Calculated properties

SrGa<sub>2</sub>Se<sub>4</sub> (space group Cccm, orthorhombic), (001) face, half a plane of Sr termination above Se, from the bulk band edges by r²SCAN+rVV10 => electron affinity 2.28 eV
LaAg<sub>3</sub>P<sub>2</sub>S<sub>8</sub> (space group C2/c, monoclinic), Nd at the La position (Nd<sub>La</sub>), growth conditions giving the lowest defect formation energy by r²SCAN with HSE06 band edges => formation energy with Fermi level in mid gap -0.06 eV
Ca<sub>2</sub>AlF<sub>7</sub> (space group Pnma, orthorhombic), neutral Al-site vacancy (V<sub>Al</sub>), Al-rich by DFT-r2SCAN => unrelaxed formation energy 19.46 eV, change of net moment 1 μB
Ti3SiO (space group Cmcm), (010) surface, ending in half a plane of O over Ti by DFT-r2SCAN => surface energy 2.03 J/m²
BaGa<sub>2</sub>As<sub>2</sub> (space group P2<sub>1</sub>/c, monoclinic), S at the As position (S<sub>As</sub>), crystallographic site 4e, x/a = 0.29, y/b = 0.11, z/c = 0.97 by r²SCAN+rVV10 with HSE06 band edges (remark: further charges may be stable) => transition level above valence band (+1/-1) 1.25 eV, transition level below conduction band (+1/-1) 0.48 eV
triclinic C8H9CoNO6 (space group P-1, triclinic), (010) facet, terminated by N over H by r²SCAN+rVV10 => moment within spheres of topmost atoms (Co) 2.51 μB
FeB<sub>4</sub>O<sub>7</sub> (space group P2<sub>1</sub>/m, monoclinic) by r²SCAN+U => computed least direct gap 3.20 eV
wurtzite GaN (space group P6<sub>3</sub>mc, hexagonal), Sc at the Ga position neighboring a N-site vacancy (Sc<sub>Ga</sub>–V<sub>N</sub>) by DFT-HSE06 (remark: another spin is within 0.1 eV) => net spin moment (charge -1) 2 μB
Y4TiO4Se4 (space group C2/m), (001) surface, ending in Se over Ti, from the bulk band edges by DFT-HSE06 => ionization potential 6.42 eV
C<sub>10</sub>H<sub>12</sub>Br<sub>10</sub>S<sub>8</sub> (space group P-1, triclinic), (001) face, H termination above H and C by r²SCAN+rVV10 => outer atoms move out from slab middle (H) 0.04 Å
SrSe<sub>2</sub>F<sub>10</sub> (space group C2/c, monoclinic), (111) face, F termination above half a plane of F, F (out of SeF<sub>2</sub>), half a plane of F, half a plane of F, SeF (out of SeF<sub>2</sub>), half a plane of F, Se and Sr by r²SCAN+rVV10 => computed gap at face 4.54 eV
TiO<sub>2</sub>, As interstitial migration, anatase, q = +5 by RPA+ on HSE06's orbitals (remark: this method missed its lab check) => migration barrier (in all three dimensions) 1.84 eV